{"formula": "adsorbed AlFI on the Al-terminated γ-TiAl(110) surface", "xc": "r2SCAN+rVV10//rev-vdW-DF2", "remark": "the same calculation in rev-vdW-DF2 missed its lab check; the slab's lower magnetic state isn't used", "E_form using solid Al and HF, HI and H2 gases as references [eV]": -4.00}
{"formula": "the gas-phase ligand exchange WBr5 + Si2H6 → WHBr4 + SiH3SiH2Br", "xc": "PW6B95-D3(BJ)//ωB97X-D3(BJ)", "remark": "not checked against measurements; strong spin-orbit coupling is left out", "298 K reaction enthalpy [kJ mol⁻¹]": -2.0}
{"formula": "CH3C(CH2)NH2 adspecies on the Al termination of CuAl2(001) (theta phase)", "xc": "optB88-vdW//rev-vdW-DF2", "remark": "the same calculation in rev-vdW-DF2 missed its lab check on binding energies", "Gibbs adsorption energy within the harmonic approximation at 200 °C and 10 Pa [eV]": -0.44, "Gibbs adsorption energy within the harmonic approximation at 300 °C and 10 Pa [eV]": -0.15, "Gibbs adsorption energy within the harmonic approximation at 400 °C and 10 Pa [eV]": 0.15}
{"formula": "SiO2/4H-SiC (polar faces)", "case": "C atom (bonded to 4 Si at 1.85 to 1.88 Å; 4.0 Å into the 4H-SiC from the interface at the Si face (0001) of 4H-SiC) in a stack", "xc": "HSE06 ΔSCF", "remark": "atoms' shifts narrowly missed their lab check; one small model of the interface", "C 1s chemical shift from the average binding energy in the bulk-like region of the 4H-SiC [eV]": -0.30}
{"formula": "gaseous InCl2(NHiPr)", "xc": "PBE0-D3(BJ)", "In-Cl bond length (central atom to ligand) [Å]": 2.313, "In-N bond length (central atom to ligand) [Å]": 2.005, "IAO net atomic charge on the central indium atom [e]": 1.01, "central-atom In charge from Bader charge analysis [e]": 1.60}
{"formula": "polar orthorhombic (Pca21) ZrO2 with Y on 12.5% of the cation sites and Ta on 12.5% of the cation sites", "case": "stress-free, one quasi-random Zr24Y4Ta4O64 cell", "xc": "GGA-PBEsol", "one third of the trace of the static dielectric tensor at fixed strain": 27.3, "ε_11^S (static, a = long axis)": 23.3, "ε_b at fixed strain (static)": 30.2, "static k value along the polar c axis at fixed strain": 28.3}
{"formula": "the second transition state in the aqueous cleavage of the Si-O bond of Si(OCH3)2(CH2CH2CH3)-OCH3 by acid hydrolysis with H3O⁺", "case": "3 further explicit waters, etchant at 1 mol/L, associative path; at this point: Si-O breaks and H transfer", "xc": "ωB97M-V/SMD//B3LYP-D4", "Si-O WBO (bond to leaving group)": 0.22, "IAO net charge q(Si) of the central atom [e]": 1.77, "leaving O atom charge (IAO) [e]": -0.56}
{"formula": "Si-C bond breaking by the HF/H3O⁺ pair in the water-solvated Si(OSiH3)3-CH3 cluster model of a low-dielectric-constant organosilicate", "case": "3 further explicit waters, etchant at 1 mol/L, its parts already together, associative path", "xc": "PBE0-D3(BJ)/SMD//B3LYP-D4", "remark": "this method missed its lab check", "Gibbs free energy of the reactant complex relative to the separated reactants at 25 °C [kJ mol⁻¹]": 31.3, "Gibbs free energy of the first transition state (Si-F bond formation and H transfer) relative to the separated reactants at 25 °C [kJ mol⁻¹]": 99.6, "ΔG_IM relative to the sum of the isolated reactants (adduct intermediate, T = 25 °C) [kJ mol⁻¹]": 86.8, "Gibbs energy at 25 °C of the second transition state, where the Si–C bond is cleaved and hydrogen is transferred, referenced to infinitely separated reactants [kJ mol⁻¹]": 176.6, "ΔG(separated reactants → product complex) at 25 °C [kJ mol⁻¹]": -63.2}
{"formula": "gas-phase ion-pair formation e⁻ + SnCl(OEt) → Sn(OEt)⁺ + Cl⁻ + e⁻", "xc": "B2GP-PLYP-D3(BJ)//ωB97X-D3(BJ)", "remark": "not checked against measurements", "0 K thermochemical limit for the reaction [eV]": 6.93}
{"formula": "gas-phase reaction Mo(MeCp)(CO)2(NO) + Si(OH)(NH2)3 → Mo(OSi(NH2)3)(CO)2(NO) + MeCpH", "case": "second reactant: a molecular model of a silanol on nitride; surface modeled: silicon nitride; MeCpH: 1-methylcyclopentadiene", "xc": "transition-state theory with Eckart tunneling on r2SCAN-D4//ωB97X-D3(BJ)", "remark": "not checked against measurements; another of the model's groups binds in the highest saddle, which may lie too low; part of the path wasn't followed, so the barrier may be higher", "common logarithm of the high-pressure limiting rate coefficient in cm³ molecule⁻¹ s⁻¹ at 100 °C": -23.4, "common logarithm of the high-pressure limiting rate coefficient in cm³ molecule⁻¹ s⁻¹ at 200 °C": -22.1, "common logarithm of the high-pressure limiting rate coefficient in cm³ molecule⁻¹ s⁻¹ at 300 °C": -21.2, "common logarithm of the high-pressure limiting rate coefficient in cm³ molecule⁻¹ s⁻¹ at 400 °C": -20.6}
{"formula": "gaseous GeMe3(dmae)⁺", "case": "doublet, cation of: (2-dimethylaminoethoxy)trimethylgermane", "xc": "ωB97X-D3(BJ)", "∠(C–Ge–N)_max [°]": 110, "C-Ge-O bond angle (min.) [°]": 102, "∠(C–Ge–O)_max [°]": 106, "N–Ge–O angle [°]": 4}
{"formula": "gas-phase reaction [GaCl2(OiPr)]2 → 2 GaCl2(OiPr)", "xc": "CCSD(T)//PBE0-D3(BJ)", "remark": "not checked against measurements", "enthalpy of dissociation at 298 K [kJ mol⁻¹]": 243.8}
{"formula": "0.25 ML O(hcp)/Ru(0001)-(2×2)", "case": "surface Ru atom (bonded to 9 Ru, and to N of the adsorbate; 1.1 Å below the adsorbate-free surface's top heavy atom) beside intact adsorbed NF3, coverage 0.99 per nm²", "xc": "RPBE ΔSCF on r2SCAN+rVV10 geometries", "remark": "its lab check passed, but had no case like this; at best metastable, as a reacted form is lower", "Fermi-referenced Ru 3d5/2 XPS binding energy calibrated to a single measured peak [eV]": 279.64, "XPS chemical shift of Ru 3d5/2 from the substrate component [eV]": -0.35}
{"formula": "gaseous AlClI", "case": "name: chloroiodoaluminium", "xc": "ωB97M-V//ωB97X-D3(BJ)", "cation energy change on optimisation from the neutral molecule's geometry [eV]": -0.91, "change in anion energy upon geometry optimization from the neutral structure [eV]": -0.62}
{"formula": "fluorinated bixbyite Y2O3(111) surface with 3.1 bridging F/nm²", "case": "etch step HF(g) → F (on 3 Y) + H (on 1 O) (HF splitting its H-F bond, starting over Y and O), 1.94 nm² cell", "xc": "r2SCAN+rVV10", "remark": "not checked against measurements; no saddle was found", "barrier height above the first point on the reaction path [eV]": 0.00}
{"formula": "hexagonal La2O3", "case": "missing La atom (v_La), net spin 0 μB at charge -1 and 1 μB at charge -2, in a metastable form at charge -2", "xc": "DD-r2SCAN", "remark": "a lower electronic state was found; one charge is never the lowest (negative U); the carrier changes its orbital on the way; one vibration describes it poorly; such barriers missed their lab check, and real ones can be far lower", "ΔE_b for e⁻ capture (Marcus), initial charge state -1 [eV]": 0.02}
{"formula": "Si in place of Ga at the 180° domain wall on (21-30) in wurtzite GaN", "case": "an IDB* with a kink every 2½ cells, whose step moves those kinks, charge +1, one defect per 87 Å² of wall", "xc": "PBEsol on r2SCAN+rVV10 geometries", "remark": "not checked against measurements; uncorrected for its images' field, which can attract the wall", "defect binding energy at the domain wall, where positive values favour binding [eV]": 0.180, "absolute difference in defect energy between the two domains [eV]": 0.000}
{"formula": "non-crystalline In–Ga–Zn oxide with [In]:[Ga]:[Zn] = 1:3:2", "case": "O atom (bonded to 1 In and 2 Ga; 2.56 Å from the defect) at interstitial H (charge -1; as H on metal; nearest metals Zn at 1.6 Å, Ga at 2.2 Å, Zn at 2.7 Å, Ga at 2.9 Å and In at 3.0 Å)", "xc": "LAK on r2SCAN geometries", "remark": "such values missed their lab check; a learned potential made the glass; usually not the lowest form at this charge", "oxygen-17 quadrupolar coupling C_Q [MHz]": 4.89}
{"formula": "substitutional Si on the Ga site near the a-SiO2/a-InGaZnO4 interface, model 2", "case": "4.2 Å into the amorphous InGaZnO4 from interface 1", "xc": "HISS", "remark": "one site in one model; shallow levels aren't counted", "stable charge state across the a-InGaZnO4 band gap [e]": 1}
{"formula": "Hf0.5Zr0.5O2:Si (Pca2₁, Si on 6.25% of cation sites)", "case": "clamped to the polar phase's (001) plane at -2% biaxial strain, in its own lowest orientation, one quasi-random Hf15Zr15Si2O64 cell", "xc": "GGA-PBEsol", "remark": "not checked against measurements", "film energy relative to the polar orthorhombic phase (Pca2_1) film [meV per formula unit]": -0.8}
{"formula": "gaseous AgF2", "case": "name: silver difluoride", "xc": "ωB97M-V//ωB97X-D3(BJ)", "remark": "a ground state's spin is unsure", "cation energy change on optimisation from the neutral molecule's geometry [eV]": -0.21}
{"formula": "gas-phase reaction GaF3 + H2O → GaF2(OH) + HF", "xc": "ωB97M-V//PBE0-D3(BJ)", "remark": "not checked against measurements", "ΔH_298K for the reaction [kJ mol⁻¹]": 14.6, "ΔG (298 K, 1 bar) [kJ mol⁻¹]": 13, "ΔG (500 K, 1 bar) [kJ mol⁻¹]": 11, "ΔG (700 K, 1 bar) [kJ mol⁻¹]": 9}
{"formula": "polar orthorhombic (Pca21) HfO2 with 50% Zr on the cation sites, the dopants filling adjacent cation planes in turn, normal to the a axis", "case": "stress-free, Hf16Zr16O64 cell, uniform polarization reversal with oxygen crossing the cation planes, through Pbcm", "xc": "HSE06 on r2SCAN+rVV10 geometries", "calculated energy band gap (at the transition state) [eV]": 5.63}
{"formula": "gas-phase dissociation Hf(NMe2)(OH)3 → Hf(NMe2)(OH)2 + OH", "xc": "B2GP-PLYP-D3(BJ)//ωB97X-D3(BJ)", "remark": "not checked against measurements", "dissociation energy at 0 K [eV]": 5.65}